We ran r2SCAN meta-GGA on a (01-1)-oriented triclinic BiTaO4 surface (top layer O, then O and TaO) and found that its outer atoms move out from slab middle (O) is 0.54 Å.

When the (100) surface of double perovskite Ba2MnMoO6 (Fm-3m) (ending in half a plane of Ba over O) is calculated with r2SCAN+U, the outer atoms move out from slab middle (Ba) is -0.31 Å.

We ran r2SCAN meta-GGA on a (001)-oriented Ag3SbS4 surface (I-42m) (top layer a half layer of Ag, then 2 S) and found that its outer atoms move out from slab middle (Ag) is -1.20 Å.

We ran r2SCAN meta-GGA on a (111)-oriented PbGe(PO4)2 surface (C2/c) (top layer 2 O, then Pb) and found that its outer atoms move out from slab middle (O) is -0.02 Å.

When the (001) surface of TbAl4 (Imma) (ending in 2 Al over TbAl) is calculated with r2SCAN meta-GGA, the outer atoms move out from slab middle (Al) is -0.01 Å.

When the (001) surface of Na2CrO4·4H2O (P21/c) (ending in half a plane of Na over H, O, O, H, NaOH, O2H2, OH, H, H, 2 O, Cr, Cr, 2 O, H, H, OH, O2H2, NaOH, H, O, O, H, 2 Na and H) is calculated with r2SCAN meta-GGA, the outer atoms move out from slab middle (Na) is -1.29 Å.

We ran r2SCAN meta-GGA on the (110) surface of YCr4C4 (I4/m) (ending in half a plane of Y over C) and found that its outer atoms move out from slab middle (Y) is -0.25 Å.

When the (01-12) surface of Rb3Cr(OH)6 (R-3c) (ending in half a plane of Rb over H) is calculated with r2SCAN+U, the outer atoms move out from slab middle (Rb) is -0.22 Å.

When a (100)-oriented calcium-ferrite-type CaGa2O4 surface (top layer Ca, then O) is calculated with r2SCAN meta-GGA, the outer atoms move out from slab middle (Ca) is -0.24 Å.

We ran r2SCAN meta-GGA on a (110)-oriented Co5Ga3 surface (Cmmm) (top layer a half layer of CoGa, then CoGa and 2 Co) and found that its outer atoms move out from slab middle (Co) is -0.28 Å and its outer atoms move out from slab middle (Ga) is -0.04 Å.

When a (100)-oriented Mg3Au2Sn surface (P4/mmm) (top layer a half layer of Au2Sn, then 3 Mg) is calculated with r2SCAN meta-GGA, the outer atoms move out from slab middle (Sn) is -0.34 Å and the outer atoms move out from slab middle (Au) is -0.13 Å.

We ran r2SCAN meta-GGA on a (110)-oriented Li4Sr3Si2N6 surface (C2/m) (top layer a half layer of Sr, then N) and found that its outer atoms move out from slab middle (Sr) is -0.26 Å.

When a (11-2)-oriented SrSi(AsO4)2 surface (C2/m) (top layer O, then O) is calculated with r2SCAN meta-GGA, the outer atoms move out from slab middle (O) is -0.18 Å.

We ran r2SCAN+rVV10 on the (010) surface of SnSO4 (P-1) (ending in O over O and Sn) and found that its outer atoms move out from slab middle (O) is -0.07 Å.

We ran r2SCAN meta-GGA on a (001)-oriented SrSn surface (Cmcm) (top layer SrSn, then SrSn) and found that its outer atoms move out from slab middle (Sr) is 0.21 Å and its outer atoms move out from slab middle (Sn) is 0.16 Å.

When the (100) surface of LaNi2AsN (Cmcm) (ending in LaNi2AsN over LaNi2AsN) is calculated with r2SCAN meta-GGA, the outer atoms move out from slab middle (Ni) is -0.22 Å, the outer atoms move out from slab middle (As) is 0.18 Å, the outer atoms move out from slab middle (La) is -0.13 Å and the outer atoms move out from slab middle (N) is -0.15 Å.